ordered In0.8Al0.2As [Cm], neutral As-on-In antisite defect (site 3 of 4), supercell of 30 atoms / GGA-PBEsol / highest spin magnetic moment among all atomic sites: 0.000 μ_B
Cu3RhCo2Al6 [Cmmm] / LDA (remark: doubtful) / highest spin magnetic moment among all atomic sites: 0.000 μ_B
YSc2Al2N5 [C2/m], neutral H interstitial, 30-atom cell / GGA-PBE / highest spin magnetic moment among all atomic sites: 0.107 μ_B
ordered Mg0.5Zn0.5O [P3m1], N substitutional on O (next to 3 Mg and 1 Zn), sublattice concentration 1/16 / GGA-PBE (remark: doubtful) / highest spin magnetic moment among all atomic sites: 0.441 μ_B